DFT results

Ge(001)-(2×1) with all other surface sites capped by H, reaction Si2Cl6(g) → Si2Cl5* + Cl* (dissociative adsorption) at the two atoms of one dimer (bare Ge and bare Ge), in-plane supercell area 2.56 nm² by RPBE//r²SCAN+rVV10 (remark: not checked against measurements) -> adsorption energy prior to reaction, negative for binding 0.45 eV, E_rxn (product vs. separated reactants) -0.56 eV